monoclinic arsenic telluride, point defect Niᵢ by HSE (remark: a lower state may be missing; this method missed its lab check on levels) -> ZPL (e⁻ capture at q = +1) 0.52 eV
an In dangling bond (backed by two P and one O) near the interface of Al2O3 on In-terminated InP(001), 0.4 Å into the InP from interface 2, the lower cation-terminated (001) face of InP against Al2O3, total charge 0, reaction: among the atoms of In-H + HF, a step that breaks In-H, In-F, In-F and O-H and forms In-F and H-H by r²SCAN (remark: one path at one site in one model; a more direct path may be much lower; only H's modes are counted, with one too many at the saddle; not checked against measurements) -> ZPE correction to the forward barrier (H) -0.104 eV, ZPE(TS) − ZPE(initial state), D isotope -0.074 eV, ZPVE correction to the reverse reaction barrier with H -0.008 eV, ZPVE correction to the reverse reaction barrier with D -0.006 eV, reaction ZPE change, products minus reactants, with ¹H -0.096 eV, zero-point energy correction to the reaction energy, with deuterium -0.068 eV
O_i near the a-SiO₂/a-InGaZnO₄ interface, 1.8 Å into the amorphous InGaZnO4 from interface 1, bonded to 1 In + 1 Si + 1 Zn at charge +2, bonded to 1 In + 1 Si + 1 Zn at charge -2 by TASK (remark: one site in one model; includes a wider rearrangement of the stack; the defect moves or rebonds away from this site; not converged with the cell's size; its depth differs with its charge; the same calculation in HSE06 missed its lab check) -> ε(0/-2) − E_VBM, a-InGaZnO₄ 0.93 eV
F-terminated β-Ga₂O₃(010) (11.6 F/nm²), ligand transfer F* + SiCl2(CH3)2 → Cl* + SiFCl(CH3)2, which hands Cl to a top Ga atom (originally bonded to 3 F and 2 O), surface area of 1.37 nm² per cell by HSE06-D3(BJ)//r²SCAN+rVV10 (remark: not checked against measurements; the surface is metastable, as it has a lower form) -> lowest bound-state energy found, referenced to the separated reactants -1.91 eV